* 3C-GaP, hydrogen–vacancy complex (Hᵢ–Vac_Ga), charge q = 0, electron spin 1, symmetry ≈ C_3v: hybrid DFT (HSE06) (remark: such values missed their lab check; not corrected for spin contamination) ZFS parameter D (spin-spin only) 707 MHz, absolute value of the rhombic ZFS parameter E (spin-spin part) 0.00 MHz